Simulation summary

Calculations on aqueous [Y(C2H3O2)2(H2O)5]⁺ (tricapped trigonal prismatic, singlet, ligand bound by 4 carboxyl O; ligand, in any protonation state: acetate) with ωB97M-V/SMD//B3LYP-D4 with no outer waters yield a smallest Wiberg bond index for carboxy O atoms bound to Y of 0.28, a WBI_max for Y–O(carboxyl) of 0.31, a lowest Y–OH2 Wiberg bond index of 0.27 and a maximum Y–OH₂ Wiberg bond index of 0.29.